Computed values

PBEsol on r²SCAN+rVV10 geometries gives an unsupported (101) nanosheet comprising 4 cationic layers of t-HfO2 (P42/nmc) (indexed on a 3.6 × 3.6 × 5.2 Å cell, bare) (remark: not checked against measurements) a surface formation energy (mean of both faces) of 1.24 J m-2, an energy with respect to the bulk monoclinic (P21/c) phase of 566.8 meV per cation, a bulk energy of the parent phase with respect to monoclinic P21/c bulk of 134.8 meV per cation and a magnitude of the vacuum-level offset between the two faces of 0.00 eV.